Simulation summary

* Ti2TaVN2 in P4mm, #99: LDA ΔHf -1.40 eV atom⁻¹
* MnAg3 in I4/mmm, #139, lattice parameters set to MnPd3 values: r2SCAN DOS near EF (about ±0.2 eV) 0.380 states/eV per atom, spin polarisation in the vicinity of the Fermi level -31.56 %, largest atomic spin magnetic moment 4.296 μ_B
* Sc2AlCo3 in R-3m, #166, lattice parameters set to Sc2FeCo3 values: PBEsol bulk modulus B 181 GPa
* Rn in P63/mmc, #194: r2SCAN+D3(BJ) Hill shear modulus 1.95 GPa, E_VRH 4.87 GPa, energy relative to the face-centred cubic (fcc) structure -0.01 meV atom⁻¹, Poisson's ratio νH in the Hill approximation 0.251